LaCu2Si2 [I4/mmm] | DFT (r2SCAN) | G: 72.6 GPa | Young modulus: 179 GPa
LaCuS2 [P2_1/c] | DFT (r2SCAN) | G: 39 GPa | Young modulus: 99 GPa
Nd2MgIr2 [Immm] | DFT (r2SCAN) | G: 29 GPa | Young modulus: 80 GPa
Ti3GaC2 MAX phase | DFT (LDA) | G: 140 GPa | Young modulus: 335 GPa